Simulation summary

Calculations on the calcium gold silicide CaAu₃Si (No. 129) with DFT (r2SCAN) yield a principal component of the electric field gradient at the silicon site of 0.63 ×10²¹ V/m².
With DFT (r2SCAN), we obtain for the barium magnesium iridium germanide BaMg₂IrGe (No. 123) a principal component of the electric field gradient at the iridium site of -4.62 ×10²¹ V/m², an Ir quadrupolar asymmetry parameter ηQ of 0.00, an Ir NQCC (absolute value) of 91.2 MHz and a position of the highest-frequency peak in the iridium NQR spectrum of 45.6 MHz.
With DFT (r2SCAN), we obtain for the lanthanum iridium oxide La₆IrO₁₂ (No. 148) a principal component of the electric field gradient at the iridium site of 7.19 ×10²¹ V/m² and an Ir quadrupolar asymmetry parameter ηQ of 0.00.
Calculations on the calcium iridium silver nitride Ca₂IrAgN (No. 123) with DFT (r2SCAN) yield a principal component of the electric field gradient at the iridium site of -51.7 ×10²¹ V/m² and an Ir quadrupolar asymmetry parameter ηQ of 0.00.
With DFT (r2SCAN), we obtain for WPd3Pt4 (I4/mmm) a principal component of the electric field gradient at the platinum site of -6.99 ×10²¹ V/m² and a Pt quadrupolar asymmetry parameter ηQ of 0.01.
Calculations on intermetallic Ba₄AuIn₃ (No. 123) with DFT (r2SCAN) yield a principal component of the electric field gradient at the gold site of -8.35 ×10²¹ V/m², an Au quadrupolar asymmetry parameter ηQ of 0.00, an Au NQCC (absolute value) of 110 MHz and a position of the highest-frequency peak in the gold NQR spectrum of 55.2 MHz.
Calculations on intermetallic Pd₂PtIn (No. 59) with DFT (r2SCAN) yield a principal component of the electric field gradient at the platinum site of 3.67 ×10²¹ V/m² and a Pt quadrupolar asymmetry parameter ηQ of 1.
Calculations on V₄AuSiC₂ (No. 187) with DFT (r2SCAN) yield a principal component of the electric field gradient at the carbon site of 0.04 ×10²¹ V/m².
Calculations on intermetallic YAu₃ (No. 194) with DFT (r2SCAN) yield a principal component of the electric field gradient at the gold site of -8.88 ×10²¹ V/m², an Au quadrupolar asymmetry parameter ηQ of 0.53, an Au NQCC (absolute value) of 117 MHz and a position of the highest-frequency peak in the gold NQR spectrum of 61.4 MHz.
Calculations on La₆Si₂C (No. 14) with DFT (r2SCAN) yield a principal component of the electric field gradient at the silicon site of -1.64 ×10²¹ V/m², a Si quadrupolar asymmetry parameter ηQ of 0.68, a principal component of the electric field gradient at the carbon site of -0.42 ×10²¹ V/m² and a C quadrupolar asymmetry parameter ηQ of 0.72.
With DFT (r2SCAN), we obtain for VNiRuIr (Pmmm) a principal component of the electric field gradient at the iridium site of 12.3 ×10²¹ V/m², an Ir quadrupolar asymmetry parameter ηQ of 0.18, an Ir NQCC (absolute value) of 242 MHz and a position of the highest-frequency peak in the iridium NQR spectrum of 121 MHz.
Calculations on intermetallic Sr₇Ca₂ (No. 162) with DFT (r2SCAN) yield a principal component of the electric field gradient at the calcium site of -0.07 ×10²¹ V/m², a Ca quadrupolar asymmetry parameter ηQ of 0.00, a Ca NQCC (absolute value) of 0.065 MHz and a position of the highest-frequency peak in the calcium NQR spectrum of 0.014 MHz.